Calculated properties

gaseous Fe(CO)4(OH2), name: aquatetracarbonyliron by G0W0@ωB97X-D3(BJ)//ωB97X-D3(BJ) (remark: not checked against measurements) => binding energy of occupied level 13 (counted from the highest, with levels of like energy grouped) 34.4 eV
amorphous gallium-zinc oxide (1:5 Ga:Zn), metal with a share of the trapped electrons at interstitial H (charge -1; with two electrons trapped on metals) by r2SCAN ΔSCF (remark: not checked against measurements; a learned potential made the glass; without the cell's charged background, about 0.2 eV higher per unit of positive charge; most sites may ionize in a larger cell; most sites include a lasting rearrangement of the glass; most sites are probably less stable than at charge +1) => core-level Zn 2p binding-energy shift (relative to its element's mean in the defect-free film, mean over 42 sites where that is Zn) -0.13 eV, core-level Zn 2p binding-energy shift (relative to its element's mean in the defect-free film, lowest of 42 sites where that is Zn) -0.86 eV, core-level Zn 2p binding-energy shift (relative to its element's mean in the defect-free film, highest of 42 sites where that is Zn) 0.62 eV, core-level Zn 2p binding-energy shift (relative to its element's mean in the defect-free film, mean over the 9 sites where it's bonded to 2 O) 0.05 eV, core-level Zn 2p binding-energy shift (relative to its element's mean in the defect-free film, mean over the 33 sites where it's bonded to 3 O) -0.18 eV
Mg/Ge co-substituted wurtzite GaN with cation-site fractions of 25% Mg and 25% Ge, cell relaxed to zero stress, single Ga24Mg12Ge12N48 SQS, lowest-energy polarization inversion path found with no imposed uniformity, 48 f.u. by r²SCAN (remark: not checked against measurements) => switching barrier 101.1 meV per formula unit
interstitial H near the amorphous SiO2/β-Ga2O3(-201) interface, 1.5 Å inside a-SiO2 from interface 2, coordinated by 1 O (q = +1) or 1 Ga (q = -1) by TASK (remark: one site in one model; the same calculation in HSE06 missed its lab check) => transition level above valence band of β-Ga2O3 (+1/-1) 2.90 eV
4H-SiC, Si_C–Sc_Si complex, most stable geometry for each charge state by DD-r2SCAN (remark: not checked against measurements) => relaxation volume (charge +3, Fermi level at the valence band top) 10.8 Å³, relaxation volume (charge +3, Fermi level at the conduction band bottom) 12.3 Å³, slope of the formation energy with tensile biaxial strain in the (001) plane (charge +3, Fermi level at the valence band top) -251 meV/%, slope of the formation energy with tensile strain under uniaxial stress along [100] (charge +3, Fermi level at the valence band top, minimum over orientations) -164 meV/%, slope of the formation energy with tensile strain under uniaxial stress along [100] (charge +3, Fermi level at the valence band top, maximum over orientations) 27 meV/%
monoclinic HfO2, Mg_Hf–F_O complex, charge 0, spin 1/2, on the O site with 3 Hf at a mean 2.08 Å, about C1 symmetry, nucleus: O with 3 Hf at 2.03 to 2.16 Å, 2.88 Å from the atom with the most spin by PBEsol on HSE06 geometries (remark: this charge is never the stable one) => isotropic ¹⁷O hyperfine coupling a -2.97 MHz, axial ¹⁷O hyperfine coupling b (A∥ = a + 2b) -8.22 MHz, quadrupole coupling eQVzz/h of ¹⁷O -1.00 MHz, net spin on the atom (in its Voronoi cell) 0.051 electrons
Si dangling bond with threefold C back-bonding near the nitrided SiO2/4H-SiC interfaces on the polar c-plane faces, 0.7 Å into the 4H-SiC from interface 1, the Si face, (0001), of 4H-SiC against nitrided SiO2, total charge 0, reaction: Si• + NH3 → Si-NH2 + H by r2SCAN + transition-state theory with a kT/h prefactor (remark: one path at one site in one model; the bonds that change differ from those named; not checked against measurements) => log10 of the zero-point-corrected reverse rate per second (at 125 °C) 8.8, log10 of the zero-point-corrected reverse rate per second (at 400 °C) 10.7
fluorinated α-Al2O3(0001) with 15.3 F/nm², ligand transfer F* + SiFCl3 → Cl* + SiF2Cl2, which hands Cl to a top Al atom (originally bonded to 3 O and 3 F), 1.37 nm² supercell by r2SCAN+rVV10 (remark: a surface atom is also pulled from its site; the product has a lower form) => zero-point correction to the reaction energy (from the separated reactants to the separated products) 0.00 eV
amorphous In-Zn oxide (In:Zn = 1:1), In atom (bonded to 5 O; to 6 O without the defect; 3.78 Å from the defect) at an O vacancy holding one H (charge -1; as H on metal; the missing O was bonded to 1 In and 2 Zn; nearest metals Zn at 1.8 Å, In at 2.4 Å, Zn at 2.4 Å, In at 3.4 Å and Zn at 3.7 Å) by r²SCAN (remark: not checked against measurements; a learned potential made the glass; it may ionize in a larger cell; metals trap two of the electrons, and in HSE06 such forms are almost never as stable as charge +1; without the cell's charged background, about 0.2 eV higher per unit of positive charge; with the core hole its sign may differ) => initial-state In 1s binding-energy shift (relative to its element's mean in the defect-free film) 0.05 eV, initial-state In 1s binding-energy shift (relative to the same atom without the defect) -0.15 eV
amorphous indium-gallium oxide (1:5 In:Ga), Ga atom (with a share of the trapped electrons; neighbours O at 1.84, 1.90 and 1.94 Å; nearest metal Ga at 2.42 Å; 1.64 Å from the defect) at an O vacancy (charge 0; the missing O was bonded to 3 Ga; nearest metals Ga at 1.5 Å, Ga at 1.6 Å, Ga at 2.3 Å, In at 3.5 Å and Ga at 3.7 Å) by HSE06 on r2SCAN geometries (remark: such values missed their lab check; a learned potential made the glass) => quadrupole coupling C_Q of ⁷¹Ga -21.3 MHz, field-gradient asymmetry η 0.70
distorted form of the adsorbate-free c-TaN(100) surface, N atom (bonded to H and 2 C, and to Ta of the surface) of intact adsorbed pyrrole, at a coverage of 0.65/nm² by r2SCAN ΔSCF on r2SCAN+rVV10 geometries (remark: not checked against measurements; the thin slab distorts; the surface is metastable, as it has a lower form; the slab is probably too thin, so it may be 0.4 eV off) => core-level N 1s binding-energy shift (relative to N bonded to H and 2 C in gaseous pyrrole, after adding the adsorbate-free surface's work function) -2.88 eV, initial-state part of the N 1s shift (relative to N bonded to H and 2 C in gaseous pyrrole, after adding the adsorbate-free surface's work function) -0.08 eV, final-state (screening) part of the N 1s shift (relative to N bonded to H and 2 C in gaseous pyrrole, after adding the adsorbate-free surface's work function) -2.80 eV
cleavage of the Si–O bond in Si(OH)3-OH by OH⁻ in aqueous solution, 1 explicit waters beyond the reactants, c(etchant) = 1 mol/L, associative by LC-ωPBE-D3(BJ)/SMD//B3LYP-D4 (remark: this method missed its lab check; the change with temperature is unreliable; with so few waters the barrier may be far off) => log10 of the Eyring rate per bond in s⁻¹ (80 °C, 1 mol/L of etchant) 5.3
bare Mo(110), C atom (bonded to H, 2 C and Ni) of intact adsorbed NiCp2, coverage 0.89 per nm² by r2SCAN ΔSCF on r2SCAN+rVV10 geometries (remark: not checked against measurements; partly dissociated, with a bond stretched by over 18%; at best metastable, as a reacted form is lower) => core-level C 1s binding-energy shift (relative to C bonded to 4 H in gaseous CH4, after adding the adsorbate-free surface's work function) -2.11 eV, initial-state part of the C 1s shift (relative to C bonded to 4 H in gaseous CH4, after adding the adsorbate-free surface's work function) 2.17 eV, final-state (screening) part of the C 1s shift (relative to C bonded to 4 H in gaseous CH4, after adding the adsorbate-free surface's work function) -4.28 eV
Si3H8* dissociation to SiH3SiH2* and SiH3* on the Si-terminated NbSi2(10-12) surface at a precoverage of 6.5 Br nm⁻², supercell area of 1.53 nm² by optB88-vdW//rev-vdW-DF2 (remark: not checked against measurements; the surface itself rearranges; an adsorbed state may be short-lived; the layer rearranges into a higher form than its reference, and a lower one may exist) => reaction energy (each species adsorbed separately) -0.07 eV
regular near-interface Si-Si bond in a nitrided-SiO2/Si(001) stack, depth 1.2 Å in Si (interface 1), 1 N + 3 Si coordination by HSE06 (remark: one site in one model) => shortest distance across the site, Si-Si (charge state 0) 2.51 Å
interstitial C near the interface of amorphous SiO2 on amorphous InGaZnO4, 1.4 Å into the amorphous InGaZnO4 from interface 2, bonded to 1 Ga + 2 O at charge +2, bonded to 2 O + 1 Zn at charge 0 by HSE06 (remark: one site in one model) => net spin moment (charge state +2) 0.00 μB, length of the C atom's shortest bond, to O (charge state +2) 1.232 Å, intrinsic atomic orbital (IAO) charge of the C atom (charge state +2) 0.33 e
zinc blende GaSb, point defect Ga_Sb, net spin moment: 0 μB for charge 0, 1 μB for charge -1 by HSE06 (remark: the spin is unsure; depends on the cell's size; from an extrapolated curve; such barriers missed their lab check, and real ones can be far lower) => classical capture barrier from the configuration-coordinate curves (electron capture at charge 0) 0.89 eV, classical capture barrier from the configuration-coordinate curves (hole capture at charge -1) 0.04 eV
bilayer of MoSiGeN4 (N-Si-N-Mo-N-Ge-N from the bottom) on MoSi2N4 in AbBcBbA AcCbCcA stacking, sites labeled bottom to top, uppercase for anions and lowercase for cations, strained to the same lattice parameter by HSE06-D3(BJ) on r2SCAN+rVV10 geometries (remark: not checked against measurements; sensitive to the layer spacing, which this method didn't relax) => energy relative to AbBcBbA BaAcAaB stacking 119.66 meV per unit cell
cleavage of the Si–O bond of Si(CH3)2(OH)–OSi(OH)3, a molecular model of a low-κ organosilicate dielectric, by HF together with HCl in water, with 3 extra water molecules treated explicitly, 1 mol L⁻¹ preassembled etchant, via an associative pathway by ωB97M-V/C-PCM//B3LYP-D4 (remark: this method missed its lab check) => Gibbs energy barrier at 25 °C (largest rise from the reactants or any minimum reached first) 55.0 kJ/mol, log10 of the Eyring rate per bond in s⁻¹ (25 °C, 1 mol/L of preassociated etchant) 3.1
TiSi2 (Cmcm), C49 structure with a < c < b, stretched along [010] under uniaxial stress by PBEsol (remark: the same calculation in r2SCAN missed its lab check) => ideal tensile strength (first peak of the true stress) 23.5 GPa
single Ti adatom on a free-standing 2H WS2 monolayer with 2% in-plane biaxial compression by dielectric-dependent range-separated hybrid r2SCAN (remark: such values missed their lab check) => transition level above valence band (+2/+1) 0.40 eV, transition level below conduction band (+2/+1) 2.72 eV, transition level relative to the vacuum level (+2/+1) -5.96 eV
gaseous AlH2(NMe2), name: (dimethylamido)dihydridoaluminium by binary-encounter-Bethe (BEB) theory on Hartree-Fock orbitals with an ωB97M-V threshold (remark: this method missed its lab check) => peak total electron-impact ionization cross section 11.6 Å²
AlAs (F-43m), C on As's site at the Al core of the 90° Shockley partial, Burgers vector 1/6⟨112⟩, line along ⟨110⟩, glide plane (111), core structure: glide set, with the double-period reconstruction, one defect per 16.1 Å of line by HSE06 on r2SCAN geometries (remark: the same calculation in r2SCAN missed its lab check in Si; includes the potential of a charged line, which depends on the cell) => binding energy to the dislocation (positive if they attract, Fermi level at mid-gap, charge +1 at the core and -1 in the bulk) 0.75 eV, binding energy to the dislocation (positive if they attract, charge -1) 0.05 eV
polar orthorhombic (Pca21) ZrO2 with Ca on 6.25% of the cation sites and Mo on 6.25% of the cation sites, fully relaxed, one Zr28Ca2Mo2O64 special quasirandom structure (SQS), single-domain, x_1 along the long axis and x_3 along P, with P referenced to fluorite by r²SCAN (remark: not checked against measurements) => elastic constant C11 255 GPa, elastic constant C22 338 GPa, elastic constant C33 343 GPa, elastic constant C23 103 GPa, elastic constant C13 65 GPa, elastic constant C12 86 GPa
otherwise bare Ge(001)-(2×1) strained −3.0% in plane, reaction SiH2Cl* → SiHCl* + H* (decomposition of an adsorbed fragment; the group's H moves to a surface Ge atom that is two bonds from its site, and its Si atom bonds to a surface Ge atom that is two bonds from its site) at the two atoms of one dimer (Ge-SiH2Cl and Ge-Cl), 2.41 nm² supercell by rev-vdW-DF2//r2SCAN+rVV10 (remark: not checked against measurements; a state with two lone dangling bonds may have a lower, spin-polarized form) => reaction energy 0.47 eV
TS1 for In-N cleavage of In(OH)F(H2O)-NHIn(OH)2(H2O) (InN cluster model) by aqueous F⁻, 3 further explicit waters, etchant at 1 mol/L, a path on which the metal first binds the new group; at this point: In-F forms and In-O breaks by B3LYP-D4/C-PCM => In-N distance (bond to the leaving group) 2.168 Å, magnitude of the imaginary frequency 66 cm-1, In-F distance (forming bond) 2.444 Å, angle between the forming bond and the bond to the leaving group 80 degrees
rearranged form of fluorinated β-Ga2O3(010), with terminal F and bridging F, recoil ejection of O from the surface, PKA: O, 3 O-Ga bonds to the surface, depth 1.75 Å below the highest atom, recoil energy 10.05 eV at polar angle 25° from the outward normal, random unblocked azimuth, 1.37 nm² cell, 0 K, single MD trajectory by r2SCAN molecular dynamics => gain in potential energy (at 5.84 fs) 1.52 eV, gain in potential energy (at 11.61 fs) 4.48 eV, gain in potential energy (at 19.47 fs) 7.00 eV, gain in potential energy (at 30.79 fs) 7.80 eV, gain in potential energy (at 42.23 fs) 8.35 eV, gain in potential energy (at 58.51 fs) 8.65 eV
Si0.25Ge0.75(001)-2×1 (clean), gain peak (mostly the Si-H stretch of SiH bonded to two Ge and Si) in the infrared difference spectrum (after less before, reacting groups only, field normal to the surface, 20 cm-1 line width) of the step AsH3(g) → AsH2* + H* (at the two atoms of one dimer (bare Si and bare Si)), 2.5 nm² surface cell by r2SCAN+rVV10 (remark: not checked against measurements; the product may have lower forms) => infrared intensity gained (per cell, as that of one line of the same height) 15 km/mol
RuAl(110) surface reaction AlH(N(CH3)3) → Al(N(CH3)3) + H (Al/Ru termination, all species adsorbed) by rev-vdW-DF2 => Al-H distance in the transition state (breaking bond) 2.44 Å, magnitude of the transition state's imaginary frequency (rigid slab) 342 cm-1, net Bader charge on the adsorbate in the transition state 1.26 e, zero-point correction to the forward barrier -0.04 eV
Fe/GaN(10-10) (single adatom, bare surface), adsorbed without reacting with the surface by rev-vdW-DF2 (remark: the same calculation in r2SCAN+rVV10 missed its lab check; the intact adatom is only metastable) => binding energy against the free atom (positive if bound) 2.64 eV
bare (100)-oriented ZrN surface, ordered monolayer of the phosphonic acid C8H19O3P (R-PO(OH)2 → RPO3H* + ½ H2, R = octyl), surface density 4.77 molecules per nm², 1 in each cell by r2SCAN+rVV10 on rev-vdW-DF2 geometries (remark: this kind of calculation missed its lab check; such changes were mostly too negative) => change in work function on coating 0.34 eV
near-interface Si dangling bond with three C back-bonds at Al2O3/4H-SiC(0001), 0.8 Å into the 4H-SiC from interface 1, the Si face, (0001), of 4H-SiC against Al2O3, total charge 0, reaction: Si• + NH3 → Si-NH2 + H by LC-ωPBE (remark: one path at one site in one model; an end point may not be fully relaxed; the climb out of an intermediate well exceeds this barrier; more than one step, with one saddle converged; not checked against measurements) => reverse barrier 1.45 eV